First-principles data

Al8As5P3 (space group Cm), Cm ordering, 54% unlike pairs
functional: GFN1-xTB (tight binding)
E_rel (reference: Cm ordering, 46% unlike pairs): -1.634 meV per atom